compound, system, method, remark, result
gaseous V(SMe)4, name: tetrakis(methanethiolato)vanadium, B2GP-PLYP-D3(BJ)//ωB97X-D3(BJ), not checked against measurements, EA (vertical) 1.18 eV; adiabatic EA 1.72 eV
gaseous CoH(iPr-amd), "name: (N,N'-diisopropylacetamidinato)hydridocobalt", r2SCAN-D4//ωB97X-D3(BJ), not checked against measurements; the double hybrid and the other functionals disagree, EA (vertical) 0.74 eV